## AlInAsSb (space group R3m, rhombohedral), sheared by +6.75% between the [0001] and [11-20] axes
PET-OMAD-S (machine-learned potential) results
E(ε) − E(0): 8.569 meV/atom
shearing stress: 1.412 GPa